Simulation summary

1. hexagonal Pt5 Ta1 (P-62m, no. 189): r2SCAN formation energy per atom -0.50 eV/atom